Simulation summary

Within DFT (r2SCAN), trigonal intermetallic La₂Ag₆Zn [P3̄m1, No. 164] is found to have a C11 of 86.7 GPa, a C12 of 57.9 GPa, a C13 of 71.6 GPa, a C33 of 93.6 GPa, a C44 of 19.5 GPa and a C14 of 11.7 GPa.
AlHf3N2 [P63/mmc] was studied in DFT (r2SCAN), where its C11 equals 386 GPa, its C12 equals 94.7 GPa, its C13 equals 112 GPa, its C33 equals 327 GPa and its C44 equals 149 GPa.
Within DFT (r2SCAN), orthorhombic thallium barium vanadium oxide (TlBaVO₄) [Pnma, No. 62] is found to have a C44 of 5.0 GPa, a C55 of 31.0 GPa and a C66 of 23.3 GPa.
monoclinic intermetallic Y₂Pd₂Ga₃ [C2/m, No. 12] was studied in DFT (r2SCAN), where its C11 equals 156 GPa, its C12 equals 77.3 GPa, its C13 equals 71.0 GPa, its C22 equals 178 GPa, its C23 equals 82.8 GPa and its C33 equals 147 GPa.
Within DFT (r2SCAN), Mg3NiAg2 [P4/mmm] is found to have a C11 of 102 GPa, a C12 of 64.4 GPa, a C13 of 66.6 GPa, a C33 of 91.4 GPa, a C44 of 61.1 GPa and a C66 of 51.7 GPa.
Within DFT (r2SCAN), orthorhombic intermetallic Pd₃Au₃In₂ [Pmmm, No. 47] is found to have a C11 of 182 GPa, a C12 of 132 GPa, a C13 of 127 GPa, a C22 of 181 GPa, a C23 of 135 GPa and a C33 of 178 GPa.
cubic silver rhodium fluoride (Ag₄RhF₇) [F4̄3m, No. 216] was studied in DFT (r2SCAN), where its C11 equals 71.5 GPa, its C12 equals 63.5 GPa and its C44 equals 3.6 GPa.
Within r2SCAN+U, trigonal silver gallium chromium oxide (Ag₂GaCrO₄) [P3̄m1, No. 164] is found to have a C11 of 255 GPa, a C12 of 87.6 GPa, a C13 of 91.9 GPa, a C33 of 432 GPa, a C44 of 14.4 GPa and a C14 of 1.8 GPa.
Pd2CuAu4 [C2/m] was studied in DFT (r2SCAN), where its C46 equals 4.5 GPa.
Within DFT (r2SCAN), Y3AgAl3Ge2 [P-62m] is found to have a C11 of 129 GPa, a C12 of 64.9 GPa, a C13 of 57.7 GPa, a C33 of 166 GPa and a C44 of 73.9 GPa.
Within r2SCAN+rVV10, monoclinic barium silver antimonide (Ba₃Ag₂Sb₄) [C2/m, No. 12] is found to have a C11 of 59.8 GPa, a C12 of 32.9 GPa, a C13 of 13.7 GPa, a C22 of 94.1 GPa, a C23 of 32.3 GPa and a C33 of 66.1 GPa.
triclinic La₃NiGeS₇ [P1, No. 1] was studied in DFT (r2SCAN), where its C24 equals -0.5 GPa, its C25 equals 6.0 GPa, its C26 equals -0.1 GPa, its C34 equals 0.5 GPa, its C35 equals -6.1 GPa and its C36 equals 0.1 GPa.
monoclinic Zr₄PSe₅ [C2/m, No. 12] was studied in DFT (r2SCAN), where its C11 equals 158 GPa, its C12 equals 30.3 GPa, its C13 equals 17.6 GPa, its C22 equals 152 GPa, its C23 equals 51.4 GPa and its C33 equals 114 GPa.
Within DFT (r2SCAN), monoclinic rhodium iridium boride (RhIrB) [P2₁/m, No. 11] is found to have a C46 of -4.6 GPa.
Within r2SCAN+rVV10, hexagonal La₃CuGeSe₇ [P6₃, No. 173] is found to have a C11 of 101 GPa, a C12 of 34.0 GPa, a C13 of 41.2 GPa, a C33 of 88.3 GPa and a C44 of 30.9 GPa.
monoclinic C₁₀H₁₂N₆O₂ [P2₁/c, No. 14] was studied in r2SCAN+rVV10, where its C44 equals 13.8 GPa, its C55 equals 6.2 GPa, its C66 equals 3.0 GPa, its C15 equals -0.8 GPa, its C25 equals -3.0 GPa and its C35 equals 0.3 GPa.